## cubic perovskite CsCaF3 [Pm-3m]
HSE06 hybrid DFT results
calculated E<sub>g</sub>: 9.35 eV

## Cu<sub>2</sub>ZnO<sub>2</sub> [I4/mmm]
HSE06 hybrid DFT results
calculated E<sub>g</sub>: 2.41 eV